Computed values

* B5PAs2Sb2 [Imm2]: PBEsol bulk modulus 128 GPa
* barium indium nitride (Ba<sub>3</sub>InN<sub>3</sub>) [No. 176]: PBEsol bulk modulus 55 GPa
* Ti<sub>2</sub>WAl intermetallic [No. 123]: r2SCAN bulk modulus 153 GPa
* magnesium cadmium telluride (MgCd<sub>4</sub>Te<sub>5</sub>) [No. 119]: PET-OMAD-S (machine-learned potential) bulk modulus 39 GPa
* NbMo<sub>3</sub> intermetallic [No. 123]: PBEsol bulk modulus 256 GPa
* Ru<sub>3</sub>As<sub>7</sub>P<sub>5</sub> [No. 1]: SevenNet-l3i5 (machine-learned potential) bulk modulus 123 GPa
* Ti<sub>2</sub>PdAl<sub>8</sub> intermetallic [No. 123]: SevenNet-0 (machine-learned potential) bulk modulus 102 GPa
* magnesium zinc cadmium oxide (Mg<sub>2</sub>ZnCd<sub>3</sub>O<sub>6</sub>) [No. 1]: MACE-MPA-0+D3(BJ) (machine-learned potential) bulk modulus 105 GPa